Simulation summary

1. wurtzite aluminum nitride in P6$_{3}$mc, no. 186, Ga substituting for Al next to Li substituting for Al, charge -1, spin 1/2, about Cs symmetry, nucleus: N with 3 Al at 1.82 to 1.84 Å and 1 Li at 1.95 Å, 3.36 Å from the atom with the most spin: r2SCAN on HSE06 geometries (remark: in a test radical the isotropic part was over 25% off the all-electron value) isotropic ¹⁴N hfcc 2.39 MHz, ¹⁴N anisotropic hyperfine constant b (A∥ = a + 2b) 1.66 MHz
2. wurtzite gallium nitride, Pt substituting for Ga, charge +2, spin 1/2, about Cs symmetry, nucleus: N with 3 Ga at 1.97 to 2.02 Å and 1 Pt at 1.98 Å, 1.98 Å from the atom with the most spin, mean of 2 alike: PBEsol on HSE06 geometries isotropic ¹⁴N hfcc 13.4 MHz, ¹⁴N anisotropic hyperfine constant b (A∥ = a + 2b) 8.66 MHz, ¹⁴N nuclear quadrupole coupling constant 1.83 MHz, net unpaired spin inside the atomic Voronoi polyhedron 0.170 electrons
3. h-BN in P63/mmc, B on N's site next to B on N's site, at the measured lattice, charge -1, spin 1/2, about Cs symmetry, nucleus: N with 3 B at 1.46 to 1.51 Å, 2.74 Å from the atom with the most spin, mean of 2 alike: r2SCAN on HSE06 geometries (remark: in a test radical the isotropic part was over 25% off the all-electron value) isotropic ¹⁴N hfcc 1.16 MHz, ¹⁴N anisotropic hyperfine constant b (A∥ = a + 2b) 0.59 MHz